At the Tersoff (force field) level, GeSi₅ (Pmma, no. 51) (pressure: 1.5 GPa) shows a volume of 20.1 Å³ per atom. At the MACE-MPA-0+D3(BJ) (machine-learned potential) level, ordered InAl₀.₅Ga₀.₅Se₃ (Cm, no. 8) shows a volume of 24.3 Å³ per atom.